| compound | space group | functional | surface energy [J/m2] | work function [eV] |
|---|---|---|---|---|
| Ga3Ni2La3 | Cmcm, #63 | r2SCAN, for its lowest face | 0.65 | 2.34 |